[r2SCAN ΔSCF on r2SCAN+rVV10 geometries] Si(111) with a full monolayer of CH3 in on-top sites, surface Si atom (bonded to 3 Si, and to O of the adsorbate; 2.0 Å below the adsorbate-free surface's top heavy atom) beside reacted CO2 (turned into C2H3O2 (with CH3 from the slab, on Si)), areal coverage of 0.87 per square nanometer (remark: other products may be lower): core-level Si 2p3/2 binding energy (from the vacuum level of the adsorbate-free surface, calibrated to one measured line) = 104.13 eV, core-level Si 2p3/2 binding-energy shift (relative to the substrate's own line) = 1.08 eV, initial-state part of the Si 2p3/2 shift (relative to the substrate's own line) = 0.81 eV, final-state (screening) part of the Si 2p3/2 shift (relative to the substrate's own line) = 0.27 eV
[HSE06 ΔSCF on r2SCAN+rVV10 geometries] amorphous SiO2 surface at a coverage of 4.1 F atoms per nm², surface Si atom (bonded to F and 2 O, and to O of the adsorbate; 1.2 Å below the adsorbate-free surface's top heavy atom) beside reacted butanal (inserted into a surface Si-O bond), areal coverage of 0.69 per square nanometer (remark: its lab check passed, but had no case like this; one small patch, and a learned potential made the glass; the surface is metastable, as it has a lower form; other products may be lower): core-level Si 2p3/2 binding energy (from the vacuum level of the adsorbate-free surface, calibrated to one measured line) = 109.50 eV, core-level Si 2p3/2 binding-energy shift (relative to the substrate's own line) = -0.07 eV
[r2SCAN ΔSCF on r2SCAN+rVV10 geometries] Si-terminated bare CoSi2(111) surface (outermost trilayer Si-Co-Si), Si atom (bonded to 2 H and 2 I) of intact adsorbed SiH2I2, areal coverage of 0.91 per square nanometer (remark: its lab check passed, but had no case like this; at best metastable, as a reacted form is lower): core-level Si 2p3/2 binding energy (from the Fermi level, calibrated to one measured line) = 101.03 eV, core-level Si 2p3/2 binding-energy shift (relative to the substrate's own line) = 1.65 eV, initial-state part of the Si 2p3/2 shift (relative to the substrate's own line) = 1.34 eV, final-state (screening) part of the Si 2p3/2 shift (relative to the substrate's own line) = 0.31 eV
[r2SCAN ΔSCF on r2SCAN+rVV10 geometries] clean NiSi(010) (Pnma setting, b the shortest axis), Si atom (bonded to 2 H and 2 Cl, and to Si of the surface) of intact adsorbed SiH2Cl2, areal coverage of 0.89 per square nanometer (remark: its lab check passed, but had no case like this; the thin slab distorts; the surface is metastable, as it has a lower form; at best metastable, as a reacted form is lower): core-level Si 2p3/2 binding energy (from the Fermi level, calibrated to one measured line) = 100.61 eV, core-level Si 2p3/2 binding-energy shift (relative to the substrate's own line) = 1.04 eV, initial-state part of the Si 2p3/2 shift (relative to the substrate's own line) = 0.70 eV, final-state (screening) part of the Si 2p3/2 shift (relative to the substrate's own line) = 0.34 eV
[r2SCAN ΔSCF on r2SCAN+rVV10 geometries] β-Si3N4 (0001) surface without adsorbates, surface Si atom (bonded to 3 N, and to Cl of the adsorbate; 0.3 Å below the adsorbate-free surface's top heavy atom; one of 2 alike) beside intact adsorbed SiCl4, areal coverage of 0.67 per square nanometer (remark: its lab check passed, but had no case like this; the surface is metastable, as it has a lower form; at best metastable, as a reacted form is lower): core-level Si 2p3/2 binding energy (from the vacuum level of the adsorbate-free surface, calibrated to one measured line) = 107.08 eV, core-level Si 2p3/2 binding-energy shift (relative to the substrate's own line) = 0.27 eV, initial-state part of the Si 2p3/2 shift (relative to the substrate's own line) = 0.31 eV, final-state (screening) part of the Si 2p3/2 shift (relative to the substrate's own line) = -0.04 eV